DFT results

Ca2PbWO6 (space group C2/m); HSE06; highest zone-centre vibration of the computed cell 810.8 cm⁻¹